First-principles data

Crystal, Space group, System, Functional, Remark, Result
Fe₃PdNi₆, P2₁/m, -, DFT-r2SCAN, -, density of states within about 0.4 eV of the Fermi level 0.752 states/eV per atom; spin polarisation near the Fermi level -63.47 %; largest spin moment on one atom 3.148 μB
YCu₄Ga₈, C2/m, "neutral Vac(Cu) defect, 26-atom supercell", optPBE-vdW, -, density of states within about 0.4 eV of the Fermi level 0.308 states/eV per atom
FeCo₄Ga₃, P4/mmm, "Cu(Fe) defect, 1 out of 4", DFT-r2SCAN, doubtful, density of states within about 0.4 eV of the Fermi level 0.466 states/eV per atom; spin polarisation near the Fermi level -18.62 %; net spin moment of the cell 14.62 μB; largest spin moment on one atom 3.073 μB
Sc2SbTe, R3m, "neutral Sc-on-Te antisite, 28-atom cell", TASK, -, density of states within about 0.4 eV of the Fermi level 0.715 states/eV per atom
TiFe₃C, Pm-3m, -, rMS-RPBEl, -, density of states within about 0.4 eV of the Fermi level 0.539 states/eV per atom
TaMoIr₂, P4/mmm, "neutral Vac(Ta) defect, 32-atom supercell", vdW-DF2, -, density of states within about 0.4 eV of the Fermi level 0.975 states/eV per atom
TaZn₂, P6₃/mmc, "Ga(Zn) defect (6-fold site), 4.17% Ga-doped", MS-PBEl, "doubtful: the average over energy may be far from the value at the Fermi level itself, and can even change the other way", density of states within about 0.4 eV of the Fermi level 0.516 states/eV per atom
Ba5Al6, P-6m2, -, r²SCAN+D4, -, density of states within about 0.4 eV of the Fermi level 0.630 states/eV per atom
Nb₂WSi₆, C222, -, DFT-PBEsol, -, density of states within about 0.4 eV of the Fermi level 0.312 states/eV per atom; shear modulus (Hill average) 155.8 GPa; Young's modulus (Hill average) 371.7 GPa; Poisson's ratio (Hill average) 0.193; longitudinal speed of sound in a polycrystal 7.599 km/s; transverse speed of sound in a polycrystal 4.687 km/s
Ta₃Cr, P4/mmm, -, r²SCAN+rVV10, -, density of states within about 0.4 eV of the Fermi level 1.107 states/eV per atom
Sr4Ru2CoNiSi4, I-42m, -, HSE12s, -, density of states within about 0.4 eV of the Fermi level 0.445 states/eV per atom; energy of mixing from Sr2RuCoSi2 and Sr2RuNiSi2 in the P-4m2 structure -0.298 meV/atom
Pd₂F₅, P-1, -, DFT-PBEsol, -, density of states within about 0.4 eV of the Fermi level 0.498 states/eV per atom
NbMo3, P4/mmm, "Ti substituting for Nb, 1 in 8", DFT-PBEsol, -, density of states within about 0.4 eV of the Fermi level 0.561 states/eV per atom
Ti₅SeS₃, Cm, -, TM, -, density of states within about 0.4 eV of the Fermi level 0.746 states/eV per atom
infinite-layer SrCuO₂, -, "Ge(Cu) defect, 1 out of 8", DFT-r2SCAN, -, density of states within about 0.4 eV of the Fermi level 0.138 states/eV per atom
Ge₅Si₅C₂, P1, -, SOGGA, -, density of states within about 0.4 eV of the Fermi level 0.159 states/eV per atom
Au₃Cu, Pm-3m, "As(Au) defect, 1 out of 24", HSEsol, doubtful, density of states within about 0.4 eV of the Fermi level 0.263 states/eV per atom
titanium trialuminide, I4/mmm, "Mg(Ti) defect (site 1 of 2), 25% Mg-doped", BLYP, -, density of states within about 0.4 eV of the Fermi level 0.454 states/eV per atom
La₅ZnPb₃, P6₃/mcm, -, HISS, -, density of states within about 0.4 eV of the Fermi level 0.816 states/eV per atom
CaNi4Au8, C2/m, "Ga substituting for Au (14-fold site), 1 in 16", r²SCAN+SOC, -, density of states within about 0.4 eV of the Fermi level 0.705 states/eV per atom
In3Al2N3As2, Cm, -, r²SCAN+SOC, -, density of states within about 0.4 eV of the Fermi level 0.045 states/eV per atom
CuNi₅Te₈, I-4m2, -, GAM, -, density of states within about 0.4 eV of the Fermi level 0.673 states/eV per atom
W₂MoSiC₄, P3m1, "neutral Si(Mo) defect, 32-atom supercell", SCAN+rVV10, -, density of states within about 0.4 eV of the Fermi level 0.451 states/eV per atom
YSc₂Zn, P4/mmm, "neutral Bᵢ defect, 32-atom supercell", DFT-HSE06, -, density of states within about 0.4 eV of the Fermi level 0.844 states/eV per atom